First-principles data

EuIr₁₂B₆ [R3̄m, rhombohedral] by PBE+U -> volume 13.2 Å³ per atom
Ni4SiGeO8 [F-43m], -1.5% biaxial strain in the (001) plane by rigid-ion Morse (force field) -> volume 9.7 Å³ per atom
SnGe2S3 [P-3m1] by DFT (PBEsol) -> volume 20.5 Å³ per atom
BaZn₂ [Imma, orthorhombic], (001) biaxial strain, ε = -2% by PET-MAD-S 1.6 (machine-learned potential) -> volume 27.5 Å³ per atom